Crystal  Symmetry  Case  Method  Result
Ga₂BiSe₄  P4/nnc, No. 126  -  r2SCAN  unit-cell parameter a 7.877 angstrom; lattice parameter c 12.64 angstrom
ordered Si₀.₅Ge₀.₅  I-4m2, No. 119  under -0.8% of biaxial strain in the (001) plane  PBEsol  unit-cell parameter a 3.891 angstrom; lattice parameter c 16.80 angstrom
PbZrSe2S  Cm  -  rev-vdW-DF2  unit-cell parameter a 6.628 angstrom; b 3.827 angstrom; lattice parameter c 10.70 angstrom; ρ 6.109 g/cm^3; nearest-neighbor distance averaged over all atoms 2.688 angstrom; average distance d_avg from S to the 3 nearest atoms 2.575 angstrom
ordered AlP₀.₅As₀.₅  P3m1, No. 156  Ga-for-Al substitution (site 3 of 6), 1 in 24  r2SCAN  unit-cell parameter a 3.935 angstrom; lattice parameter c 19.41 angstrom; ⟨d⟩ from the doped site to its 4 NNs 2.420 angstrom; atomic volume change ΔΩ/Ω0 -0.032 %
Sc₂PCl₃  P4/mmm, No. 123  -  PBEsol  unit-cell parameter a 5.161 angstrom; lattice parameter c 4.944 angstrom
HfTiS2Se2  Pm  N substituting for S (next to 2 Hf and 1 Ti), 1 in 8  PBE+D3(BJ)  unit-cell parameter a 5.798 angstrom; b 3.526 angstrom; lattice parameter c 6.130 angstrom; ⟨d⟩ from the doped site to its 3 NNs 1.993 angstrom; atomic volume change ΔΩ/Ω0 -1.786 %
InSbSeTe₂  Imm2, No. 44  -  PBEsol  unit-cell parameter a 4.261 angstrom; b 6.055 angstrom; lattice parameter c 22.04 angstrom; ρ 6.668 g/cm^3; nearest-neighbor distance averaged over all atoms 2.963 angstrom; average distance d_avg from In to the 6 nearest atoms 3.026 angstrom
CdZnSiO4  I212121  Al substituting for Si, 1 in 4  PBEsol  unit-cell parameter a 6.801 angstrom; b 6.989 angstrom; lattice parameter c 7.455 angstrom; ⟨d⟩ from the doped site to its 4 NNs 1.768 angstrom; atomic volume change ΔΩ/Ω0 0.959 %
calcite-type sodium nitrate  -  Zn-for-Na substitution, 1 in 8  r2SCAN  unit-cell parameter a 4.985 angstrom; lattice parameter c 16.28 angstrom; ⟨d⟩ from the doped site to its 6 NNs 2.135 angstrom; atomic volume change ΔΩ/Ω0 -2.982 %
SnPbTe2  R-3m  Se substituting for Te, 1 in 14  PBEsol  unit-cell parameter a 4.485 angstrom; lattice parameter c 21.99 angstrom; ⟨d⟩ from the doped site to its 6 NNs 3.070 angstrom; atomic volume change ΔΩ/Ω0 -1.084 %
SiSn  R3m  -  PBE  unit-cell parameter a 4.249 angstrom; lattice parameter c 53.25 angstrom
Sn₆Ge₃Si₅  P1, No. 1  Bi-for-Sn substitution (site 5 of 6), 1 in 12  r2SCAN  unit-cell parameter a 4.250 angstrom; b 9.490 angstrom; lattice parameter c 10.24 angstrom; ⟨d⟩ from the doped site to its 4 NNs 2.881 angstrom; atomic volume change ΔΩ/Ω0 0.986 %